Calculated properties

crystal; space group; functional; states at the Fermi level [per eV per atom]
HfPdGe; P21/m; r2SCAN meta-GGA; 0.21
NiPt2Sn8; P-1, No. 2; r2SCAN meta-GGA; 0.35
KGdAuSe3; Cmcm, No. 63; r²SCAN+rVV10; 0.60
Nb4FeGe; P4/mcc, No. 124; r2SCAN meta-GGA; 0.80
PuRuSb; P-62m, No. 189; r2SCAN meta-GGA; 0.83
CrMnRhGe; F-43m, No. 216; r2SCAN meta-GGA; 0.42
Ca6Pd2Bi; Immm; r2SCAN meta-GGA; 0.58
BaMg2CoGa; P4/mmm, No. 123; r2SCAN meta-GGA; 0.30
NdRh3C; Pm-3m, No. 221; r2SCAN meta-GGA; 0.13
Cu3AgAu4; Pmma, No. 51; r2SCAN meta-GGA; 0.26
Sc3Ag; Imma, No. 74; r2SCAN meta-GGA; 0.35
BaAg3Al5; Cmcm, No. 63; r2SCAN meta-GGA; 0.32
BaY4Au5; P4/mmm, No. 123; r2SCAN meta-GGA; 0.61
ZrSb; P63/mmc, No. 194; r²SCAN+rVV10; 0.39
MgMnPd14; P4/mmm, No. 123; r2SCAN meta-GGA; 1.01
Ta4Nb7; P-1, No. 2; r2SCAN meta-GGA; 1.33
GaSbS; Cmc21, No. 36; r²SCAN+rVV10; 0.14
Au2PtAl; P4mm, No. 99; r2SCAN meta-GGA; 0.28
BaAu4In2Al; R-3m, No. 166; r2SCAN meta-GGA; 0.31
Pd3PtB; Immm; r2SCAN meta-GGA; 0.31
PtAu7Zn4; P-1, No. 2; r2SCAN meta-GGA; 0.30
Pt5ZnAs; P4/mmm, No. 123; r2SCAN meta-GGA; 0.46
Sr4Au5Zn2; P2/m, No. 10; r2SCAN meta-GGA; 0.43
YMnC2; P63/mmc, No. 194; r2SCAN meta-GGA; 0.26
Ca2In3Sn; Pmm2; r2SCAN meta-GGA; 0.47
WFe22B6; F-43m; r2SCAN meta-GGA; 0.59
Nb4InSiC2; P-6m2, No. 187; r2SCAN meta-GGA; 0.39
Ti4Cr3Mn5; Amm2; r2SCAN meta-GGA; 0.63
Mn3Rh; I4/mmm; r2SCAN meta-GGA; 0.43
CaY; P3m1; r2SCAN meta-GGA; 0.59
Hf3CuGa3; C2/m, No. 12; r2SCAN meta-GGA; 0.62
BiIn4Te3; I4/mmm, No. 139; r²SCAN+rVV10; 0.35